ordered GaP0.8Sb0.2 in Imm2 by DFT-PBE => bulk modulus 68 GPa
AuAg(010) slab in Pmmn, 10.1 Å slab by EAM (force field) => surface energy 1.0 J/m²